{"formula": "Ag3P", "sg": "Pmmn", "xc": "r²SCAN", "DOS within ~0.2 eV of E_F [states/eV per atom]": 0.162}
{"formula": "B19 WIr", "case": "+1.6% biaxial strain parallel to (001)", "xc": "HSE06", "DOS within ~0.2 eV of E_F [states/eV per atom]": 0.484, "mean Fermi speed [10⁵ m/s]": 6.353, "E_strain [meV/atom]": 18.76, "mean biaxial stress (tension positive) [GPa]": 12.31}
{"formula": "IrPt2", "sg": "P-3m1", "xc": "r²SCAN", "DOS within ~0.2 eV of E_F [states/eV per atom]": 1.449, "mean Fermi speed [10⁵ m/s]": 4.058, "isotropic shear modulus μ (Hill approximation) [GPa]": 106.3, "modulus of elasticity (Hill average) [GPa]": 285.7, "c11 [GPa]": 436.3, "c12 [GPa]": 251.5}
{"formula": "Cu3Ti", "sg": "Fm-3m", "xc": "N12-SX", "DOS within ~0.2 eV of E_F [states/eV per atom]": 0.555, "mean Fermi speed [10⁵ m/s]": 4.456}
{"formula": "ZrV4W", "sg": "F-43m", "xc": "PBEsol", "DOS within ~0.2 eV of E_F [states/eV per atom]": 1.445, "isotropic shear modulus μ (Hill approximation) [GPa]": 29.15, "modulus of elasticity (Hill average) [GPa]": 83.36, "c11 [GPa]": 230.4, "c12 [GPa]": 182.4, "c44 [GPa]": 33.19}
{"formula": "KSmSe2", "sg": "R-3m", "case": "under 1.5 GPa pressure", "xc": "HSE06", "DOS within ~0.2 eV of E_F [states/eV per atom]": 0.730, "spin polarization P close to the Fermi level [%]": 99.15, "highest spin magnetic moment among all atomic sites [μB]": 5.379}
{"formula": "K2CdF6", "sg": "Fm-3m", "xc": "MGGAC", "remark": "doubtful: a missing or small moment may come from starting with too little spin, or none", "DOS within ~0.2 eV of E_F [states/eV per atom]": 0.880}
{"formula": "ordered HgSe0.8Te0.2", "sg": "R-3m", "xc": "r²SCAN", "remark": "doubtful", "DOS within ~0.2 eV of E_F [states/eV per atom]": 0.393}